First-principles data

We ran rev-vdW-DF2//r²SCAN+rVV10 on H2O adsorbed on dehydrated a-SiO2 with strained, exposed Si sites and a free OH density of 1.4 nm⁻² (coverage 0.69 per nm², reacted: split into OH (on Si) and H (on O), 1 O-H bond opened) (remark: the same calculation in r2SCAN+rVV10 missed its lab check; one small patch, and a learned potential made the glass; the surface is metastable, as it has a lower form; other products may be lower) and found that its reactive chemisorption energy, gas-phase reference (negative = exothermic) is -1.75 eV. When H2O2 adsorption on NH2- and H-covered Si(100)-2×1, one NH2 and one H per dimer, all NH2 on the same side of the row (coverage 0.85 per nm², reacted: split into OH2 (unbound) and O (on Si), 1 O-O and 1 O-H bonds opened and 1 O-H bond formed) is calculated with r²SCAN+rVV10 (remark: not checked against measurements; other products may be lower), the reactive chemisorption energy, gas-phase reference (negative = exothermic) is -5.99 eV. When ClF3/a-HfO2 with 6.7 surface OH groups per nm² (coverage 0.84 per nm², reacted: split into FCl (unbound) and 2 × F (on Hf), 2 Cl-F bonds opened) is calculated with rev-vdW-DF2//r²SCAN+rVV10 (remark: not checked against measurements; one small patch, and a learned potential made the glass; other products may be lower), the reactive chemisorption energy, gas-phase reference (negative = exothermic) is -2.80 eV. We ran r²SCAN+rVV10 on the H2O2/NiAl(110) adsorption system with a bare substrate (coverage 1.08 per nm², reacted: split into 2 × OH (on Al and Ni), 1 O-O bond opened) (remark: this method missed its lab check; other products may be lower) and found that its reactive chemisorption energy, gas-phase reference (negative = exothermic) is -5.37 eV. When the H2S/MgO(100) adsorption system with a bare substrate (coverage 0.71 per nm², reacted: split into SH (on Mg) and H (on O), 1 S-H bond opened) is calculated with ωB97M-V//r²SCAN+rVV10 (remark: not checked against measurements; other products may be lower), the reactive chemisorption energy, gas-phase reference (negative = exothermic) is -0.55 eV. When adsorbed HfCl4 on β-Ga2O3(010) after fluorination to 2.9 terminal plus 8.7 bridging F per nm² (coverage 0.73 per nm², reacted: split into HfCl3 (on F and Ga) and Cl (on Ga), 1 Hf-Cl bond opened) is calculated with r²SCAN+rVV10 (remark: not checked against measurements; the surface is metastable, as it has a lower form; other products may be lower), the reactive chemisorption energy, gas-phase reference (negative = exothermic) is -2.49 eV. We ran r²SCAN+rVV10 on AlMe3 adsorbed on fluorinated rutile SnO2(110), with 4.7 terminal F and 4.7 bridging F per nm² (coverage 0.78 per nm², reacted: its Al on 2 F, rearranged, and in the adsorbate 1 Al-C bond opened and 1 C-C bond formed) (remark: not checked against measurements; electrons probably enter the slab's conduction band, so it's sensitive to the cell and method; depends on the slab's thickness; counts from the monomer, though the vapour can be largely dimers) and found that its reactive chemisorption energy, gas-phase reference (negative = exothermic) is -3.64 eV. When hexafluoroacetylacetone (enol) adsorbed on AlN(0001), with NH2 on three in four of the top Al atoms and NH3 on the rest (coverage 1.00 per nm², reacted: split into C5HO2F6 (unbound) and H (on N), 1 O-H bond opened) is calculated with RPBE-D3//r²SCAN+rVV10 (remark: not checked against measurements; the slab has an unscreened polarization field; other products may be lower), the reactive chemisorption energy, gas-phase reference (negative = exothermic) is -1.32 eV. We ran RPBE-D3//r²SCAN+rVV10 on the β-Si3N4(0001) surface bearing 6.0 NH2 and 6.0 NH per nm², with adsorbed F2 (coverage 0.67 per nm², reacted: split into NH2F (with NH2 from the surface, unbound) and F (on Si), 1 F-F bond opened) (remark: not checked against measurements) and found that its reactive chemisorption energy, gas-phase reference (negative = exothermic) is -3.87 eV. When an amorphous Si2N2O surface (NH2: 1.7 nm⁻², OH: 3.4 nm⁻², NH: 3.4 nm⁻²) with adsorbed CO (coverage 0.85 per nm², reacted: CH2NO (with NH2 from the surface, on Si)) is calculated with RPBE-D3//r²SCAN+rVV10 (remark: not checked against measurements; one small patch, and a learned potential made the glass; the surface is metastable, as it has a lower form; other products may be lower), the reactive chemisorption energy, gas-phase reference (negative = exothermic) is -0.34 eV. When the W(CO)6/RuAl(110) adsorption system with a bare substrate (coverage 1.00 per nm², reacted: split into WC4O4 (on Al and Ru) and 2 × CO (on Ru), 2 W-C bonds opened) is calculated with rev-vdW-DF2 (remark: the same calculation in r2SCAN+rVV10 missed its lab check; other products may be lower), the reactive chemisorption energy, gas-phase reference (negative = exothermic) is -4.41 eV. We ran rev-vdW-DF2//r²SCAN+rVV10 on Hf(NMe2)4 adsorbed on hydroxylated anatase TiO2(001), with 4.7 terminal OH per nm² (coverage 0.78 per nm², reacted: HfC8H25N4 (with H from the surface, on O and Ti)) (remark: not checked against measurements; the real surface's reconstruction is left out; other products may be lower) and found that its reactive chemisorption energy, gas-phase reference (negative = exothermic) is -2.08 eV. We ran r²SCAN+rVV10 on B2H6 on the clean bixbyite In2O3(111) surface (coverage 0.56 per nm², reacted: split into 2 × BH2 (on O) and H2 (unbound), 4 B-H bonds opened and 1 H-H bond formed) (remark: not checked against measurements; electrons probably enter the slab's conduction band, so it's sensitive to the cell and method; other products may be lower) and found that its reactive chemisorption energy, gas-phase reference (negative = exothermic) is -2.01 eV. We ran vdW-DF2 on AlMe2Cl adsorbed on bare TiN(111), ending in Ti (coverage 1.08 per nm², reacted: split into AlCH3 (on Ti), CH3 (on Ti) and Cl (on Ti), 1 Al-C and 1 Al-Cl bonds opened) (remark: the same calculation in r2SCAN+rVV10 missed its lab check; counts from the monomer, though the vapour can be largely dimers; other products may be lower) and found that its reactive chemisorption energy, gas-phase reference (negative = exothermic) is -3.84 eV. When adsorbed SiHCl3 on the distorted bare c-TaN(100) surface (coverage 0.65 per nm², reacted: split into SiHCl2 (on Ta) and Cl (on Ta), 1 Si-Cl bond opened) is calculated with r²SCAN+rVV10 (remark: this method missed its lab check; the thin slab distorts; the surface is metastable, as it has a lower form; other products may be lower), the reactive chemisorption energy, gas-phase reference (negative = exothermic) is -3.64 eV. When the HfCl4/IrO2(110) adsorption system with a bare substrate (coverage 0.83 per nm², reacted: split into HfCl3 (on Ir and O) and Cl (on Ir), 1 Hf-Cl bond opened) is calculated with r²SCAN+rVV10 (remark: this method missed its lab check; the thin slab distorts; other products may be lower), the reactive chemisorption energy, gas-phase reference (negative = exothermic) is -5.91 eV. When HCl precursor or reactant on an unpassivated α-Al2O3(0001) surface (coverage 0.73 per nm², reacted: split into Cl (on Al) and H (on O), 1 Cl-H bond opened) is calculated with HSE06-D3//r²SCAN+rVV10 (remark: not checked against measurements), the reactive chemisorption energy, gas-phase reference (negative = exothermic) is -2.26 eV. When SiH4/a-InGaZnO4, clean amorphous surface (coverage 0.86 per nm², reacted: split into SiH3 (on O) and H (on Ga), 1 Si-H bond opened) is calculated with rev-vdW-DF2//r²SCAN+rVV10 (remark: not checked against measurements; one small patch, and a learned potential made the glass; other products may be lower), the reactive chemisorption energy, gas-phase reference (negative = exothermic) is -1.81 eV. When Ga(CH3)3 on the clean Mo (110) face (coverage 0.89 per nm², reacted: split into GaCH3 (on Mo) and 2 × CH3 (on Mo), 2 Ga-C bonds opened) is calculated with r²SCAN+rVV10 (remark: this method missed its lab check; other products may be lower), the reactive chemisorption energy, gas-phase reference (negative = exothermic) is -3.84 eV. We ran ωB97M-V//r²SCAN+rVV10 on H2S adsorbed on hydroxylated wurtzite ZnO(0001), with 5.6 bridging OH per nm² (coverage 0.92 per nm², reacted: split into SH (on Zn) and H (on O), 1 S-H bond opened) (remark: not checked against measurements; the slab has an unscreened polarization field; other products may be lower) and found that its reactive chemisorption energy, gas-phase reference (negative = exothermic) is -1.86 eV. We ran RPBE-D3//r²SCAN+rVV10 on O3 on Ge(100)-(2×1) with each dimer atom capped by a single H (coverage 0.78 per nm², reacted: O3H (with H from the surface, on Ge)) (remark: not checked against measurements; other products may be lower) and found that its reactive chemisorption energy, gas-phase reference (negative = exothermic) is -2.36 eV. When SiBr4 on unpassivated NiSi(010) in Pnma notation (short axis = b) (coverage 0.89 per nm², reacted: split into SiBr3 (on Ni and Si) and Br (on Si), 1 Br-Si bond opened) is calculated with r²SCAN+rVV10 (remark: not checked against measurements; the thin slab distorts; the surface is metastable, as it has a lower form; other products may be lower), the reactive chemisorption energy, gas-phase reference (negative = exothermic) is -2.57 eV. We ran r²SCAN+rVV10 on the SOCl2 adsorption complex on clean Ir(111) (coverage 0.98 per nm², reacted: split into SO (on Ir) and 2 × Cl (on Ir), 2 S-Cl bonds opened) (remark: this method missed its lab check) and found that its reactive chemisorption energy, gas-phase reference (negative = exothermic) is -4.94 eV. We ran r²SCAN+rVV10 on PH3 adsorbed on Ru(0001)-(2×2)-O with 0.25 ML O in hcp hollows (coverage 0.99 per nm², reacted: split into PH2 (on Ru) and H (on Ru), 1 P-H bond opened) (remark: not checked against measurements; other products may be lower) and found that its reactive chemisorption energy, gas-phase reference (negative = exothermic) is -2.10 eV.